At the DFT (PBEsol) level, CrIr in Pmma shows a lattice parameter a of 4.171 Å, a b-axis lattice constant of 2.659 Å, a c-axis lattice parameter of 4.566 Å, a density of 16.02 g/cc, an avg. NN distance rNN of 2.563 Å and an average bond length from Cr to its 12 closest atoms of 2.608 Å.
According to HSE06 hybrid DFT, Pd3Pt3Cu4 in P2/m (1 + 1 superlattice) has a calculated band gap Eg of 0.00 eV.
According to PBEsol+D3(BJ), LaAuO2 in P2/c (remark: doubtful: it includes the strain energy of another functional's geometry) has an E_form of -2.14 eV atom⁻¹.
At the MGGAC level, MnPd2Si in Cmcm shows an average DOS within approximately ±0.4 eV of the Fermi level of 0.311 states/eV per atom, a spin polarization near the Fermi level of -11.11 % and a max. atomic spin moment ms of 4.114 μB.
According to PBE0@PBE, NaLiB2C2 in P-6m2 (superlattice, 4/4 stacking) has a calculated band gap Eg of 2.37 eV.
According to SevenNet-0 (machine-learned potential), VCoIrSi3 in R3m (superlattice, 1/1 stacking) (remark: doubtful: it relaxed to a cell whose proportions differ from the given one's by over 8%) has a V/N of 14.4 Å3/atom.
At the HSE06 hybrid DFT level, UNi4Sn in F-43m shows a calculated band gap Eg of 0.00 eV.
According to PBEsol+DMFT, Mn4Co2SnSi in P-4m2 (superlattice, 2/2 stacking) has a largest persistent d-electron local moment in the paramagnet of 3.024 μB and a maximum equal-time d-shell moment of 3.292 μB.
According to DFT (PBEsol), Co2PtPdCu2 in P-4m2 has a V/N of 14.3 Å3/atom.
According to rVV10, USb2O6 in C2/m has an E_form of -2.27 eV atom⁻¹.
At the HSE06 hybrid DFT level, MgHgCd2Se4 in I-4 (superlattice, 1/1 stacking) shows a calculated band gap Eg of 1.55 eV.
At the PBEsol+DMFT level, YLuNi4Sb2 in P-3m1 (superlattice, 2/2 stacking) shows a largest persistent d-electron local moment in the paramagnet of 0.088 μB, a maximum equal-time d-shell moment of 0.973 μB and a mass enhancement factor of 1.289.